First-principles data

Compound & Symmetry & Case & Theory & Remark & Result & experiment \\
\hline
half-Heusler ScPtSb & - & Fe_Pt, 1 in 8 & HSE & doubtful & calculated largest spacing between adjacent energy levels near the Fermi level 0.228 eV; total spin moment m_s of the cell 2 Bohr magnetons & - \\
BiIr₂NbS₈ & - & nanosheet & PBE0 & - & calculated largest spacing between adjacent energy levels near the Fermi level 1.589 eV; calculated energy gap between occupied and unoccupied states 1.589 eV & - \\
alpha-tungsten trioxide & No. 130 & neutral V_O (next to 1 W), 32-atom cell & GGA-PBEsol & - & calculated largest spacing between adjacent energy levels near the Fermi level 1.218 eV; calculated energy gap between occupied and unoccupied states 0.000 eV & WO3 (P21/c): band gap 2.7 eV (n-type) \\
1T-hafnium disulfide & - & - & vdW-DF2 & - & calculated largest spacing between adjacent energy levels near the Fermi level 1.055 eV; calculated energy gap between occupied and unoccupied states 1.055 eV & band gap 1.96 eV (indirect) \\